Calculated properties

PBEsol gives W2Ru5Al (space group Amm2) a lowest optical phonon frequency at Γ (imaginary shown as negative) of 83.68 cm^-1.
SevenNet-0+D3(BJ) (machine-learned potential) gives C$_{12}$H$_{11}$Cl$_3$CoN$_6$ (space group P$\bar{1}$, No. 2) (under 0.5 GPa) a lowest optical phonon frequency at Γ (imaginary shown as negative) of 30.73 cm^-1.
PET-OMat-S (machine-learned potential) gives MoRu$_4$Co$_3$ (space group Cmm2, No. 35) a lowest optical phonon frequency at Γ (imaginary shown as negative) of 115.2 cm^-1.
PBEsol predicts that CoPdSn2 (space group P-3m1) has a lowest optical phonon frequency at Γ (imaginary shown as negative) of 142.1 cm^-1.
PET-MAD-S 1.6 (machine-learned potential) predicts that TaNb$_4$W$_5$ (space group P4/mmm, No. 123) has a lowest optical phonon frequency at Γ (imaginary shown as negative) of 41.09 cm^-1.
MACE-MPA-0 (machine-learned potential) gives CdZn4O5 (space group I4/mmm) a lowest optical phonon frequency at Γ (imaginary shown as negative) of 68.03 cm^-1.
PBEsol predicts that Cs$_2$KRbSe$_6$ (space group Cm, No. 8) has a lowest optical phonon frequency at Γ (imaginary shown as negative) of 30.49 cm^-1.
MACE-MPA-0 (machine-learned potential) predicts that Ru3Co2Ni5 (space group R-3m) has a lowest optical phonon frequency at Γ (imaginary shown as negative) of 60.29 cm^-1.
MACE-MPA-0 (machine-learned potential) gives CsAgPdSe$_2$ (space group Imm2, No. 44) a lowest optical phonon frequency at Γ (imaginary shown as negative) of 32.80 cm^-1.
MACE-MPA-0 (machine-learned potential) predicts that BiSb$_3$S$_3$Te$_3$ (space group Imm2, No. 44) (remark: doubtful: it relaxed to a cell whose proportions differ from the given one's by over 8%) has a lowest optical phonon frequency at Γ (imaginary shown as negative) of -90.74 cm^-1.
PET-OMAD-S+D3(BJ) (machine-learned potential) gives Ga2PAs (space group P-4m2) (on the lattice of In2PAs) a lowest optical phonon frequency at Γ (imaginary shown as negative) of 93.71 cm^-1.
MACE-MPA-0 (machine-learned potential) gives Lu$_5$FeAg$_4$ (space group P4/mmm, No. 123) a lowest optical phonon frequency at Γ (imaginary shown as negative) of 30.21 cm^-1.
MACE-MPA-0 (machine-learned potential) predicts that WPdSi (space group Pnma, No. 62) (remark: doubtful: it relaxed to a cell whose proportions differ from the given one's by over 8%) has a lowest optical phonon frequency at Γ (imaginary shown as negative) of 66.12 cm^-1.
PBEsol gives Li$_2$O$_8$IBr (space group I$\bar{4}$m2, No. 119) a lowest optical phonon frequency at Γ (imaginary shown as negative) of 27.92 cm^-1, an orientationally averaged electronic relative permittivity ε$_r$,∞ of 2.807, an isotropically averaged refractive index n(λ → ∞) of 1.675 and a n$_e$ − n$_o$ of -0.009.
PBEsol predicts that Ta$_3$W$_4$ (space group I4/mmm, No. 139) has a lowest optical phonon frequency at Γ (imaginary shown as negative) of 67.49 cm^-1.
PET-OMat-S+D3(BJ) (machine-learned potential) gives C$_2$H$_{12}$Ga$_2$N$_2$ (space group P2$_1$/c, No. 14) (under 4 GPa) a lowest optical phonon frequency at Γ (imaginary shown as negative) of 50.43 cm^-1.
HSE06 gives MgWN$_2$ (space group P6$_3$/mmc, No. 194) a lowest optical phonon frequency at Γ (imaginary shown as negative) of 92.95 cm^-1.
PET-OMat-S (machine-learned potential) gives GdMnRuSi$_2$ (space group I$\bar{4}$m2, No. 119) a lowest optical phonon frequency at Γ (imaginary shown as negative) of 130.4 cm^-1.
MACE-MPA-0 (machine-learned potential) gives Ti$_4$Ag$_3$AuCd$_8$ (space group I4/mmm, No. 139) a lowest optical phonon frequency at Γ (imaginary shown as negative) of 46.22 cm^-1.
PBEsol predicts that Al$_6$O (space group R$\bar{3}$m, No. 166) has a lowest optical phonon frequency at Γ (imaginary shown as negative) of 74.45 cm^-1.
SevenNet-0 (machine-learned potential) predicts that V4Mo3Ir (space group P4/mmm) has a lowest optical phonon frequency at Γ (imaginary shown as negative) of 54.31 cm^-1.
PET-MAD-S 1.6 (machine-learned potential) predicts that In$_5$GaP$_4$Sb$_2$ (space group Pmm2, No. 25) has a lowest optical phonon frequency at Γ (imaginary shown as negative) of 31.70 cm^-1.
PET-MAD-S 1.6+D3(BJ) (machine-learned potential) gives BaLaBS4 (space group C2/m) a lowest optical phonon frequency at Γ (imaginary shown as negative) of 65.32 cm^-1.
PBEsol predicts that Ca3Ag3As2Sb (space group P-62m) has a lowest optical phonon frequency at Γ (imaginary shown as negative) of 64.39 cm^-1.
PET-OMat-S (machine-learned potential) gives Fe6Sc2N (space group P4/mmm) a lowest optical phonon frequency at Γ (imaginary shown as negative) of 121.5 cm^-1.
r2SCAN predicts that ZrB$_{12}$ (space group Fm$\bar{3}$m, No. 225) (biaxially strained by +1.2% in the (111) plane) has a lowest optical phonon frequency at Γ (imaginary shown as negative) of 187.2 cm^-1.
MACE-MPA-0 (machine-learned potential) predicts that VTi$_2$Si$_2$C$_5$ (space group P3m1, No. 156) has a lowest optical phonon frequency at Γ (imaginary shown as negative) of 80.33 cm^-1.
PBEsol gives HfMoZr$_2$Si$_4$ (space group Pmmm, No. 47) a lowest optical phonon frequency at Γ (imaginary shown as negative) of -78.19 cm^-1.
LDA gives PdNiCuSb (space group Pmmm, No. 47) a lowest optical phonon frequency at Γ (imaginary shown as negative) of 58.73 cm^-1.
PBEsol predicts that AuZn$_3$ (space group Pmm2, No. 25) has a lowest optical phonon frequency at Γ (imaginary shown as negative) of 73.24 cm^-1.
MACE-MPA-0 (machine-learned potential) predicts that Mn2Pd4InP (space group R-3m) has a lowest optical phonon frequency at Γ (imaginary shown as negative) of -99.18 cm^-1.
SevenNet-0 (machine-learned potential) predicts that Hg$_2$Mg$_3$S$_4$Se (space group R3m, No. 160) has a lowest optical phonon frequency at Γ (imaginary shown as negative) of 19.91 cm^-1.